Simulation summary

Crystal; Space group; Case; Theory; Result
Cu8As; I4/mmm; (100) facet, slab thickness = 7.7 Å; PBEsol; density of states within about 0.2 eV of the Fermi level 0.235 states/eV per atom
TaMn2B4; Immm; (010) facet, slab thickness = 4.7 Å; HSE06; "density of states within about 0.2 eV of the Fermi level 0.293 states/eV per atom; spin polarisation near the Fermi level 22.43 %; largest spin moment on one atom 3.477 μB"
BaSi; Pnma; (010) facet, slab thickness = 6.1 Å; r2SCAN; density of states within about 0.2 eV of the Fermi level 0.994 states/eV per atom
TiNbNi; Ima2; (010) facet, slab thickness = 12.1 Å; PBEsol; density of states within about 0.2 eV of the Fermi level 1.140 states/eV per atom